DFT results

At the ωB97M-V/SMD//B3LYP-D4 with 12 explicit outer waters level, CH₄N₂S (solvent: water) (singlet; ligand, in any protonation state: thiourea) (remark: a structure keeps a stray imaginary mode) shows a mean total intrinsic atomic orbital charge on the outer waters of -0.06 e. According to PBE0-D3(BJ)//ωB97X-D3(BJ), the gas-phase EI fragmentation pathway Zr(SH)₄ + e⁻ → [Zr(SH)₃]⁺ + SH + 2e⁻ (remark: not checked against measurements) has a thermochemical threshold energy at 0 K of 10.75 eV.